Simulation summary

[HSE06] F_O in amorphous In-Ga-Zn-O (In:Ga:Zn = 1:3:2), O site originally coordinated by three Ga at 1.86, 1.87 and 2.19 Å and one In at 2.30 Å (remark: a learned potential made the glass; not checked against measurements; one site in one model): O vacancy filling energy relative to ½F2 (q = 0 empty, q = +1 filled, EF at the CBM, negative if exothermic) = -3.79 eV, O vacancy filling energy relative to ½F2 (q = +2 empty, q = +1 filled, EF at the CBM, negative if exothermic) = -4.38 eV
[r2SCAN] N-doped amorphous In-Zn-O (one N_O, In:Zn = 1:1), original local environment of the O site: 2 Zn at 1.95 and 2.08 Å, 2 In at 2.07 and 2.14 Å (remark: a learned potential made the glass; not checked against measurements, and a related check on crystals missed; one site in one model): O vacancy filling energy relative to ½N2 (q = 0 empty, q = -1 filled, EF at the CBM, negative if exothermic) = 0.78 eV, O vacancy filling energy relative to ½N2 (q = +2 empty, q = -1 filled, EF at the CBM, negative if exothermic) = 1.13 eV
[r2SCAN] N occupying the oxygen site in a-Ga2O3, in place of an O atom that had three Ga nearest neighbors at 1.82, 1.91 and 1.95 Å (remark: a learned potential made the glass; not checked against measurements, and a related check on crystals missed; one site in one model): O vacancy filling energy relative to ½N2 (q = 0 empty, q = -1 filled, EF at the CBM, negative if exothermic) = -0.03 eV, O vacancy filling energy relative to ½N2 (q = +2 empty, q = -1 filled, EF at the CBM, negative if exothermic) = -0.38 eV
[HSE06] N_O in amorphous In-Ga-Zn-O (In:Ga:Zn = 2:1:3), site: O, original neighbors: In 2.10 Å, In 2.10 Å, Zn 2.17 Å, In 2.26 Å (remark: a learned potential made the glass; not checked against measurements, and a related check on crystals missed; one site in one model): O vacancy filling energy relative to ½N2 (q = 0 empty, q = -1 filled, EF at the CBM, negative if exothermic) = 0.68 eV, O vacancy filling energy relative to ½N2 (q = +2 empty, q = -1 filled, EF at the CBM, negative if exothermic) = 1.55 eV
[HSE06] F_O in amorphous In-Ga-Zn-O (In:Ga:Zn = 1:1:2), original local environment of the O site: 2 Zn at 1.98 and 2.13 Å, 2 In at 2.11 and 2.21 Å (remark: a learned potential made the glass; not checked against measurements; one site in one model): O vacancy filling energy relative to ½F2 (q = 0 empty, q = +1 filled, EF at the CBM, negative if exothermic) = -4.17 eV, O vacancy filling energy relative to ½F2 (q = +2 empty, q = +1 filled, EF at the CBM, negative if exothermic) = -4.93 eV
[r2SCAN] F-doped amorphous Ga-Zn-O (one F_O, Ga:Zn = 1:1), O site, originally CN = 3 with r(O–Ga) = 1.80, 1.83 Å and r(O–Zn) = 1.95 Å (remark: a learned potential made the glass; not checked against measurements; one site in one model): O vacancy filling energy relative to ½F2 (q = 0 empty, q = +1 filled, EF at the CBM, negative if exothermic) = -4.14 eV, O vacancy filling energy relative to ½F2 (q = +2 empty, q = +1 filled, EF at the CBM, negative if exothermic) = -4.98 eV
[HSE06 (relaxed in HSE06)] F occupying the oxygen site in a-In2O3, at an O site with original In–O bond lengths of 2.09, 2.14, 2.21 and 2.27 Å (remark: a learned potential made the glass; not checked against measurements; one site in one model): O vacancy filling energy relative to ½F2 (q = 0 empty, q = +1 filled, EF at the CBM, negative if exothermic) = -4.73 eV, O vacancy filling energy relative to ½F2 (q = +2 empty, q = +1 filled, EF at the CBM, negative if exothermic) = -4.20 eV
[HSE06 (relaxed in HSE06)] N-doped amorphous In-Ga-O (one N_O, In:Ga = 3:1), site-averaged (remark: a learned potential made the glass; not checked against measurements, and a related check on crystals missed): O vacancy filling energy relative to ½N2 (q = +2 empty, q = -1 filled, EF at the CBM, negative if exothermic) = 1.14 eV
[r2SCAN] N_O in amorphous In-Ga-Zn-O (In:Ga:Zn = 1:4:1), O site with Ga–O = 1.91 Å, Zn–O = 1.92 Å and In–O = 2.44 Å before defect formation (remark: a learned potential made the glass; not checked against measurements, and a related check on crystals missed; one site in one model): O vacancy filling energy relative to ½N2 (q = 0 empty, q = -1 filled, EF at the CBM, negative if exothermic) = -0.29 eV, O vacancy filling energy relative to ½N2 (q = +2 empty, q = -1 filled, EF at the CBM, negative if exothermic) = 0.35 eV
[HISS] F_O in amorphous In-Ga-Zn-O (In:Ga:Zn = 4:2:3), on O site, pre-defect bond distances 2.08 Å to Zn and 2.11/2.18/2.21 Å to In (remark: a learned potential made the glass; not checked against measurements; one site in one model): O vacancy filling energy relative to ½F2 (q = 0 empty, q = +1 filled, EF at the CBM, negative if exothermic) = -4.95 eV, O vacancy filling energy relative to ½F2 (q = +2 empty, q = +1 filled, EF at the CBM, negative if exothermic) = -5.32 eV
[r2SCAN] Cl_O in amorphous In-Ga-Zn-O (In:Ga:Zn = 2:3:1), O site, originally CN = 3 with r(O–Ga) = 1.84, 1.85 Å and r(O–In) = 2.16 Å (remark: a learned potential made the glass; not checked against measurements; one site in one model): O vacancy filling energy relative to ½Cl2 (q = 0 empty, q = +1 filled, EF at the CBM, negative if exothermic) = -2.26 eV, O vacancy filling energy relative to ½Cl2 (q = +2 empty, q = +1 filled, EF at the CBM, negative if exothermic) = -2.35 eV
[HSE06] F-doped amorphous In-Zn-O (one F_O, In:Zn = 1:2), at an O site with original Zn–O bonds of 2.02 and 2.04 Å and In–O bonds of 2.09 and 2.16 Å (remark: a learned potential made the glass; not checked against measurements; one site in one model): O vacancy filling energy relative to ½F2 (q = 0 empty, q = +1 filled, EF at the CBM, negative if exothermic) = -4.59 eV, O vacancy filling energy relative to ½F2 (q = +2 empty, q = +1 filled, EF at the CBM, negative if exothermic) = -4.06 eV